Computed values

| compound | system | functional | remark | Mo 3d5/2 core-level binding energy (CLBE, Fermi-level reference, aligned to one measured peak) [eV] | XPS chemical shift of Mo 3d5/2 from the substrate component [eV] |
|---|---|---|---|---|---|
| bare Mo(110) | surface Mo atom (bonded to 10 Mo, and to C of the adsorbate; level with the adsorbate-free surface's top heavy atom) beside intact adsorbed Hf(NEt2)4, coverage 0.65 per nm² | RPBE ΔSCF on r2SCAN+rVV10 geometries | its lab check passed, but had no case like this | 227.64 | -0.26 |